Crystal  Symmetry  System  Theory  Remark  Formation energy per atom [eV atom⁻¹]  observed
SrCa2PdAl3Ge2  Amm2  -  MACE-MPA-0 (machine-learned potential)  -  -0.59  -
monoclinic ZrTi3B2  Cm  -  DFT (PBEsol)  -  -0.50  -
monoclinic MnFeCo2Ni6  P2_1/m  -  PET-OMat-S (machine-learned potential)  -  -0.04  -
tetragonal NbVAl2  P4/mmm  -  DFT (PBEsol)  -  -0.25  -
orthorhombic Mn2Co2Ni2Au2N  Fmmm  -  OFR2  doubtful: it includes the strain energy of another functional's geometry  -0.09  -
Mo2SSe2Te  Cm  sheet, 1 layer  rVV10  -  -0.47  -
Rb2NbO3F  I4mm  -  hybrid DFT (HSE06)  -  -2.61  -
tetragonal Ti2NbZn3  P4/mmm  -  r2SCAN+D3(BJ)  -  -0.20  -
monoclinic Mn2Co8Al5In  P2/m  -  DFT (r2SCAN)  -  -0.32  -
tetragonal sodium orthoantimonate (Na3SbO4)  P4_122  -  hybrid DFT (HSE06)  -  -1.66  Na3SbO4 (phase not stated): formation enthalpy = -346.4 kcal/mol
monoclinic YMoN3  P2_1/m  -  DFT (PBEsol)  -  -1.04  -
BaRh2Sb  R-3m  -  hybrid DFT (HSE06)  doubtful: it includes the strain energy of another functional's geometry  -0.76  -
tetragonal SnHg3Se4  I-42m  -  WC  doubtful: it includes the strain energy of another functional's geometry  -0.23  -
monoclinic La2Pd3PtAgGa3  Cm  -  DFT (PBEsol)  -  -0.76  -
hexagonal Ti4GaC2S  P-6m2  -  DFT-LDA  doubtful: it includes the strain energy of another functional's geometry  -1.18  -
monoclinic HgZnSTe  Cm  -  PET-MAD-S 1.6+D3(BJ) (machine-learned potential)  -  -0.44  -
hexagonal Rh2Al5  P6_3/mmc  -  WC  doubtful: it includes the strain energy of another functional's geometry  -0.75  -
tetragonal Ta2Co2Al  P4/mbm  -  OFR2  doubtful: it includes the strain energy of another functional's geometry  -0.30  -
Y4ScAs5  I4/m  -  r2SCAN+SOC  doubtful: it includes the strain energy of another functional's geometry  -1.78  -
tetragonal WRh2  I4_1/amd  -  BEEF-vdW  doubtful: it includes the strain energy of another functional's geometry  -0.15  -
monoclinic Na3Tl2Br5  C2/m  -  hybrid DFT (HSE06)  -  -1.42  -
monoclinic PdGa3Sn  P2_1/m  -  DFT-LDA  doubtful: it includes the strain energy of another functional's geometry  -0.27  -
monoclinic Sc10BC  C2/m  -  PET-MAD-S 1.6 (machine-learned potential)  -  -0.12  -
Na2TlNbO4  I-42m  -  DFT (PBEsol)  -  -2.00  -
CoPd2Se4  C2/m  -  DFT (r2SCAN)  -  -0.27  -
orthorhombic H3InNF3  Aem2  -  DFT (r2SCAN)  -  -1.65  -
monoclinic CaLa3Pt2Si2  Pm  -  PET-OMAD-S (machine-learned potential)  -  -0.97  -
tetragonal Sc5PdGa4  P4/mmm  -  r2SCAN+SOC  -  -0.72  -
hexagonal W4Mo3C7  P-6m2  -  DFT (r2SCAN)  -  -0.23  -
tetragonal ScTi2PtN  I4/mcm  -  GAM  doubtful: it includes the strain energy of another functional's geometry  -0.83  -
monoclinic Hg2As3Br  C2/c  -  r2SCAN+D3(BJ)  doubtful: it includes the strain energy of another functional's geometry  -0.25  -
rhombohedral Sc4RuCu2Ga  R-3m  -  DFT (r2SCAN)  -  -0.51  -